{"compound": "trigonal CaScLi2Ga2", "space_group": "P-3m1, trigonal", "system": "keeping the CaScCu2Ga2 lattice", "method": "PBEsol", "remark": "without LO-TO splitting", "maximum zone-center phonon frequency (no LO-TO splitting) [cm⁻¹]": 483}
{"compound": "orthorhombic TiMoGe2Si2", "space_group": "Amm2, orthorhombic", "method": "r²SCAN", "remark": "without LO-TO splitting", "maximum zone-center phonon frequency (no LO-TO splitting) [cm⁻¹]": 338}
{"compound": "MoSi2-type Au2Al", "system": "+1% equibiaxial strain in (001)", "method": "SOGGA", "remark": "without LO-TO splitting", "maximum zone-center phonon frequency (no LO-TO splitting) [cm⁻¹]": 205}
{"compound": "hexagonal AlCu", "space_group": "P6/mmm, hexagonal", "system": "[1-100] axis strained by +2.4%, remaining dimensions unchanged", "method": "HSE06", "remark": "doubtful: differences from other cells or methods may come from unequal k-meshes, smearings or other settings; without LO-TO splitting", "maximum zone-center phonon frequency (no LO-TO splitting) [cm⁻¹]": 335}
{"compound": "orthorhombic TiIrPtNi", "space_group": "Pmmm, orthorhombic", "method": "PBEsol", "remark": "without LO-TO splitting", "maximum zone-center phonon frequency (no LO-TO splitting) [cm⁻¹]": 234}
{"compound": "BaTiNb2O8", "space_group": "P-3m1", "method": "PBEsol", "remark": "without LO-TO splitting", "maximum zone-center phonon frequency (no LO-TO splitting) [cm⁻¹]": 946}
{"compound": "Y4Hg3Zn", "space_group": "P4/mmm", "system": "at 8 GPa", "method": "HISS", "remark": "without LO-TO splitting", "maximum zone-center phonon frequency (no LO-TO splitting) [cm⁻¹]": 189}
{"compound": "orthorhombic Sc3GeSe2", "space_group": "Immm, orthorhombic", "system": "[100] axis strained by +3%, remaining dimensions unchanged", "method": "r²SCAN", "remark": "without LO-TO splitting", "maximum zone-center phonon frequency (no LO-TO splitting) [cm⁻¹]": 249}
{"compound": "tetragonal PbMgSSe", "space_group": "P-4m2, tetragonal", "method": "PET-OMAD-S (machine-learned potential)", "remark": "without LO-TO splitting", "maximum zone-center phonon frequency (no LO-TO splitting) [cm⁻¹]": 304}
{"compound": "tetragonal Rb2CdF4", "space_group": "I4/mmm, tetragonal", "method": "PBEsol", "remark": "without LO-TO splitting", "maximum zone-center phonon frequency (no LO-TO splitting) [cm⁻¹]": 413}
{"compound": "rhombohedral Mo2SSeTe2", "space_group": "R3m, rhombohedral", "method": "LDA", "remark": "without LO-TO splitting", "maximum zone-center phonon frequency (no LO-TO splitting) [cm⁻¹]": 416}
{"compound": "monoclinic BaH4O2BrCl", "space_group": "Cm, monoclinic", "method": "MACE-MPA-0 (machine-learned potential)", "remark": "without LO-TO splitting", "maximum zone-center phonon frequency (no LO-TO splitting) [cm⁻¹]": 3452}
{"compound": "tetragonal Ta4Mn", "space_group": "I4/m, tetragonal", "method": "r²SCAN", "remark": "without LO-TO splitting", "maximum zone-center phonon frequency (no LO-TO splitting) [cm⁻¹]": 238}
{"compound": "hexagonal HfNb2", "space_group": "P-6m2, hexagonal", "method": "rev-vdW-DF2", "remark": "without LO-TO splitting", "maximum zone-center phonon frequency (no LO-TO splitting) [cm⁻¹]": 190}
{"compound": "HfTeSe", "space_group": "C2/m", "system": "-0.75% biaxial strain in the (100) plane", "method": "r2SCAN+D3(BJ)", "remark": "without LO-TO splitting", "maximum zone-center phonon frequency (no LO-TO splitting) [cm⁻¹]": 210}
{"compound": "rhombohedral CdBe3Te4", "space_group": "R3m, rhombohedral", "method": "r²SCAN", "remark": "without LO-TO splitting", "maximum zone-center phonon frequency (no LO-TO splitting) [cm⁻¹]": 494}
{"compound": "trigonal TaCo2As2", "space_group": "P-3m1, trigonal", "method": "PET-OMat-S (machine-learned potential)", "remark": "without LO-TO splitting", "maximum zone-center phonon frequency (no LO-TO splitting) [cm⁻¹]": 299}
{"compound": "tetragonal YRh2NiB", "space_group": "P4/mmm, tetragonal", "system": "[100] axis strained by +2%, remaining dimensions unchanged", "method": "PBEsol", "remark": "without LO-TO splitting", "maximum zone-center phonon frequency (no LO-TO splitting) [cm⁻¹]": 548}
{"compound": "rhombohedral TiAlH6", "space_group": "R-3, rhombohedral", "method": "PBEsol", "remark": "without LO-TO splitting", "maximum zone-center phonon frequency (no LO-TO splitting) [cm⁻¹]": 1792}
{"compound": "trigonal SrBiAsO6", "space_group": "P312, trigonal", "system": "+1.2% equibiaxial strain in (0001)", "method": "PBEsol", "remark": "without LO-TO splitting", "maximum zone-center phonon frequency (no LO-TO splitting) [cm⁻¹]": 632}
{"compound": "monoclinic AlBrI2", "space_group": "Cm, monoclinic", "method": "r2SCAN+D3(BJ)", "remark": "without LO-TO splitting", "maximum zone-center phonon frequency (no LO-TO splitting) [cm⁻¹]": 439}
{"compound": "tetragonal TiZrSn2Sb2", "space_group": "P4mm, tetragonal", "method": "r²SCAN", "remark": "without LO-TO splitting", "maximum zone-center phonon frequency (no LO-TO splitting) [cm⁻¹]": 224}
{"compound": "tetragonal FeCu2Ga4", "space_group": "I4/mmm, tetragonal", "system": "-3% equibiaxial strain in (100)", "method": "HSE06", "remark": "without LO-TO splitting", "maximum zone-center phonon frequency (no LO-TO splitting) [cm⁻¹]": 333}
{"compound": "AgAl4", "space_group": "R-3m", "method": "PBEsol", "remark": "without LO-TO splitting", "maximum zone-center phonon frequency (no LO-TO splitting) [cm⁻¹]": 332}
{"compound": "Sn7C", "space_group": "Pmm2", "method": "LDA", "remark": "without LO-TO splitting", "maximum zone-center phonon frequency (no LO-TO splitting) [cm⁻¹]": 509}
{"compound": "cubic Pb2AlNbO6", "space_group": "Fm-3m, cubic", "method": "r²SCAN", "remark": "without LO-TO splitting", "maximum zone-center phonon frequency (no LO-TO splitting) [cm⁻¹]": 815}
{"compound": "orthorhombic BaY2O4", "space_group": "Cmcm, orthorhombic", "system": "keeping the BaLa2O4 lattice", "method": "HSE06", "remark": "without LO-TO splitting", "maximum zone-center phonon frequency (no LO-TO splitting) [cm⁻¹]": 486}
{"compound": "MgHgZnCdTe4", "space_group": "Cm", "system": "-2% biaxial strain in the (010) plane", "method": "SevenNet-l3i5 (machine-learned potential)", "remark": "without LO-TO splitting", "maximum zone-center phonon frequency (no LO-TO splitting) [cm⁻¹]": 232}
{"compound": "sanmartinite (ZnWO4)", "experiment": "highest zone-centre phonon 906.9 cm⁻¹ (wolframite, 298 K, highest Raman-active mode, Ag; infrared modes not listed, Raman spectroscopy)", "method": "PBEsol", "remark": "without LO-TO splitting", "maximum zone-center phonon frequency (no LO-TO splitting) [cm⁻¹]": 880}
{"compound": "tetragonal NbRh2Al3", "space_group": "P4/mmm, tetragonal", "system": "+2% (001) biaxial strain, out-of-plane dimension fixed", "method": "r²SCAN", "remark": "without LO-TO splitting", "maximum zone-center phonon frequency (no LO-TO splitting) [cm⁻¹]": 376}
{"compound": "rhombohedral Cd3Zn2Se2Te3", "space_group": "R3m, rhombohedral", "system": "-0.75% equibiaxial strain in (0001)", "method": "PET-OMat-S (machine-learned potential)", "remark": "without LO-TO splitting", "maximum zone-center phonon frequency (no LO-TO splitting) [cm⁻¹]": 207}
{"compound": "tetragonal Ta2Pb", "space_group": "I4/mmm, tetragonal", "system": "-3.6% equibiaxial strain in (110)", "method": "LDA", "remark": "without LO-TO splitting", "maximum zone-center phonon frequency (no LO-TO splitting) [cm⁻¹]": 189}